When hexagonal YPtGa [P6̄2m, #189] is calculated with r2SCAN, the average volume per atom is 19.5 Å³ per atom.

We ran PBE on orthorhombic IrPdSi₂ [Pmm2, #25] and found that its ρ is 10.46 g/cm3, its average nearest-neighbor distance is 2.463 Å, its unit cell dimension a is 3.000 Å, its unit cell dimension b is 3.659 Å, its lattice parameter c is 15.40 Å and its ⟨d⟩ from the Pd site to its 12 NNs is 2.755 Å.

We ran PBE on an ultrathin sheet of FeI₂ (+0.5% biaxial strain in its plane) (remark: not the ground state) and found that its average nearest-neighbor distance is 2.832 Å, its out-of-plane distance between the outermost atoms is 3.210 Å, its shortest Fe nearest-neighbour distance is 2.832 Å and its distance from Fe to its farthest first-shell neighbor is 2.832 Å.

We ran PBEsol on tetragonal Sr₃AlNbO₇ [I4mm, #107] (+0.5% biaxial strain in the (001) plane) (remark: doubtful: the gap is so narrow that the bands may be crossed or inverted) and found that its calculated bandgap is 0.14 eV.

When B2 AlCo [Pm-3m] is calculated with PBEsol, the density of states within about 0.2 eV of the Fermi energy is 0.416 states/eV per atom, the mean Fermi speed is 3.191 10⁵ m/s, the directionally averaged bare plasma frequency is 4.020 eV and the orientation-averaged ρλ product is 17.16 10⁻¹⁶ Ω m².

When In3GaSe3S [P3m1] (at 4 GPa) is calculated with HSEsol, the calculated Eg^dir is 1.383 eV.

When tetragonal ScVSi₂S₂ [P4mm, #99] is calculated with RPBE, the density of states within about 0.2 eV of the Fermi energy is 0.478 states/eV per atom.

We ran optB88-vdW on orthorhombic Hf₂ZrTiO₈ [Pmm2, #25] (at 10 GPa) and found that its calculated bandgap is 2.36 eV.